K2NaAlF6 (dipotassium sodium hexafluoroaluminate) in No. 225
functional: a fit to the RPA's screening (on r²SCAN's bands)
inverse screening length: 1.51 Å⁻¹

K2NaP (potassium sodium phosphide) in No. 194
functional: a fit to the RPA's screening (on r²SCAN's bands)
inverse screening length: 1.05 Å⁻¹

Li3Al2H8(BH4) in P21/c
functional: a fit to the RPA's screening (on r²SCAN's bands)
inverse screening length: 1.16 Å⁻¹

beta-copper(I) tetraiodomercurate(II)
functional: a fit to the RPA's screening (on r²SCAN's bands)
inverse screening length: 1.17 Å⁻¹

Cs2SiP2 in No. 72
functional: a fit to the RPA's screening (on r²SCAN's bands)
inverse screening length: 1.14 Å⁻¹

Na3BP2 in No. 15
functional: a fit to the RPA's screening (on r²SCAN's bands)
inverse screening length: 1.07 Å⁻¹

matlockite (lead chlorofluoride)
functional: a fit to the RPA's screening (on r²SCAN's bands)
inverse screening length: 1.30 Å⁻¹

ZnAl2S4 (zinc thioaluminate) in No. 7
functional: a fit to the RPA's screening (on r²SCAN's bands)
inverse screening length: 1.26 Å⁻¹

SrZn2P2 (strontium zinc phosphide) in No. 164
functional: a fit to the RPA's screening (on r²SCAN's bands)
inverse screening length: 1.26 Å⁻¹

Mg2PI in R-3m
functional: a fit to the RPA's screening (on r²SCAN's bands)
inverse screening length: 1.19 Å⁻¹

MgGe2Se3 in No. 164
functional: a fit to the RPA's screening (on r²SCAN's bands)
inverse screening length: 1.22 Å⁻¹

Zn4Te3S in No. 31
functional: a fit to the RPA's screening (on r²SCAN's bands)
inverse screening length: 1.20 Å⁻¹